Simulation summary

Crystal; Case; Theory; Remark; ΔBE(Si 2p3/2) vs. Si bonded to 3 H and N in SiH3(NiPr2)(g) [eV]; Initial-state part of the Si 2p3/2 shift (relative to Si bonded to 3 H and N in gaseous SiH3(NiPr2)) [eV]; Final-state (screening) part of the Si 2p3/2 shift (relative to Si bonded to 3 H and N in gaseous SiH3(NiPr2)) [eV]
(101) surface of α-cristobalite SiO2 with a single-silanol density of 4.9 nm⁻²; "Si atom (in a molecule with no bond to the surface; bonded to 3 H and N) of intact adsorbed SiH3(NiPr2), 0.61 nm⁻² coverage"; r2SCAN ΔSCF on r2SCAN+rVV10 geometries; not checked against measurements; 0.33; 0.96; -0.63